DFT results

| Formula | Case | Functional | Remark | Harm. freq. [cm^-1] |
|---|---|---|---|---|
| hydroxylated (101) face of α-cristobalite SiO2 with 4.9 OH nm⁻² present as single silanols | band of the O-H stretch of OH bonded to Hf and Si (one mode per cell) at the reacting site after the step O-H* + Hf(OMe)4 → O-Hf(OMe)3* + MeOH, 1.6 nm² surface cell | rev-vdW-DF2 | such values missed their lab check in r2SCAN+rVV10; the product may have lower forms | 3560 |